Computed values

r2SCAN-D4//ωB97X-D3(BJ) run on gaseous Ta(OEt)3, name: triethoxotantalum (remark: not checked against measurements; the ion is at best metastable) finished: adiabatic electron affinity (AEA) = -0.27 eV, VDE of the anion = 0.38 eV
ωB97M-V//ωB97X-D3(BJ) run on gaseous SiCl(NEtMe), name: chloro(ethylmethylamido)silicon (remark: not checked against measurements) finished: adiabatic electron affinity (AEA) = 0.13 eV
ωB97M-V//ωB97X-D3(BJ) run on gaseous CoOI, name: iodooxocobalt (remark: not checked against measurements) finished: adiabatic electron affinity (AEA) = 3.02 eV
B2GP-PLYP-D3(BJ)//ωB97X-D3(BJ) run on gaseous SiH2Me, name: dihydrido(methyl)silicon finished: adiabatic electron affinity (AEA) = 0.99 eV
PBE0-D3(BJ)//ωB97X-D3(BJ) run on gaseous CMe, name: methylcarbon (remark: this method's mean absolute error is over its lab check's limit) finished: adiabatic electron affinity (AEA) = 0.58 eV
ωB97M-V//ωB97X-D3(BJ) run on gaseous IrO2H2, name: dihydridodioxoiridium (remark: not checked against measurements; a ground state's spin is unsure) finished: adiabatic electron affinity (AEA) = 1.91 eV, VDE of the anion = 2.64 eV
r2SCAN-D4//ωB97X-D3(BJ) run on gaseous Se(SiMe3)2, name: bis(trimethylsilyl)selenium (remark: not checked against measurements; the ion is at best metastable) finished: adiabatic electron affinity (AEA) = -0.51 eV, VDE of the anion = 1.59 eV
ωB97M-V//ωB97X-D3(BJ) run on gaseous CF3SH, name: trifluoromethanethiol (remark: not checked against measurements) finished: adiabatic electron affinity (anion is a weakly bound complex of fragments) = 0.75 eV, VDE of the anion (dissociated into weakly bound fragments) = 2.64 eV
r2SCAN-D4//ωB97X-D3(BJ) run on gaseous ZnEt(NHMe), name: ethyl(methylamido)zinc (remark: not checked against measurements; the ion is at best metastable) finished: adiabatic electron affinity (AEA) = -0.26 eV, VDE of the anion = 0.53 eV
ωB97M-V//ωB97X-D3(BJ) run on gaseous (CH3)2SiNSi(CH3)3 (remark: not checked against measurements) finished: adiabatic electron affinity (AEA) = 0.42 eV
ωB97M-V//ωB97X-D3(BJ) run on gaseous SnMe2(OiPr), name: isopropoxodimethyltin (remark: not checked against measurements) finished: adiabatic electron affinity (AEA) = 1.98 eV
ωB97M-V//ωB97X-D3(BJ) run on gaseous CF2CF2CFO (remark: not checked against measurements) finished: adiabatic electron affinity (AEA) = 2.27 eV
CCSD(T)//ωB97X-D3(BJ) run on gaseous SiHMeCl, name: chlorohydrido(methyl)silicon finished: adiabatic electron affinity (AEA) = 1.66 eV
ωB97M-V//ωB97X-D3(BJ) run on gaseous P(SiH3)3, name: tris(silyl)phosphine (remark: not checked against measurements; the ion is at best metastable) finished: adiabatic electron affinity (AEA) = -0.12 eV, VDE of the anion = 1.45 eV
ωB97M-V//ωB97X-D3(BJ) run on gaseous AsH(SH), name: hydrido(sulfanyl)arsenic (remark: not checked against measurements) finished: adiabatic electron affinity (AEA) = 1.36 eV
B2GP-PLYP-D3(BJ)//ωB97X-D3(BJ) run on gaseous MgMe(NH2), name: amido(methyl)magnesium (remark: not checked against measurements; the ion is at best metastable) finished: adiabatic electron affinity (AEA) = 0.09 eV, VDE of the anion = 0.54 eV